First-principles data

Ag4SiCS6 in Pm
functional: r2SCAN
mean distance from the S site to its first shell of neighbours: 1.970 Å

C13H10N4S5 in C2
functional: r²SCAN+D3(BJ)
mean distance from the S site to its first shell of neighbours: 1.658 Å

WS3 in P21/c
functional: PBEsol
mean distance from the S site to its first shell of neighbours: 2.264 Å

GdNbS4 in C2/c
functional: PBEsol
mean distance from the S site to its first shell of neighbours: 2.398 Å

C8H10S4 in P21
functional: HSE06+D3
mean distance from the S site to its first shell of neighbours: 1.765 Å

Pb2MgZnS4 in Pm
functional: HSE06
mean distance from the S site to its first shell of neighbours: 2.523 Å